Computed values

| crystal | space group | theory | remark | net magnetic moment μ [μB per atom] |
|---|---|---|---|---|
| Mo2Ni3Ge | P63/mmc | DFT (r2SCAN) | the magnetic order is undecided | 0.00 |
| ClLi3O | P63/mmc, No. 194 | DFT (r2SCAN) | - | 0.00 |
| nickel manganese scandium oxide (NiMnSc2O6) | R3, No. 146 | r2SCAN+U | the magnetic order is undecided | 0.10 |
| Ta-Mn-Ru compound Ta5Mn4Ru | P4/mmm, No. 123 | DFT (r2SCAN) | - | 0.00 |
| Ba-Al compound BaAl4 | I4/mmm, No. 139 | DFT (PBEsol) | - | 0.00 |
| Ba3F2Ga2O5 | I4/mmm, No. 139 | DFT (r2SCAN) | - | 0.00 |
| scandium indium sulfide (ScInS3) | Cmc21, No. 36 | r2SCANh | - | 0.00 |
| LaNiCd | Cmcm | DFT (PBEsol) | - | 0.00 |